Simulation summary

## aqueous [Zn(C4H2O4)(H2O)5], octahedral, singlet, ligand bound by 1 carboxyl O; ligand, in any protonation state: maleate
ωB97M-V/SMD//B3LYP-D4 with no outer waters results
WBI of the Zn–O bond to the ligand's carboxyl group: 0.14
lowest Zn–O(H2O) WBI: 0.10
maximum Zn–OH₂ Wiberg bond index: 0.11